First-principles data

Compound & Space group & Case & Functional & Result \\
\hline
TaMo$_3$N$_4$ & P2/m & - & LDA & density of states N(E) averaged over approximately E$_F$ ± 0.2 eV 0.484 states/eV per atom \\
TaWCr$_2$P$_4$ & Amm2 & +2.25% shear strain between [100] and [010] & r2SCAN & density of states N(E) averaged over approximately E$_F$ ± 0.2 eV 0.384 states/eV per atom; energy difference ΔE with respect to the unstrained lattice 4.040 meV per atom; shearing stress 4.197 GPa \\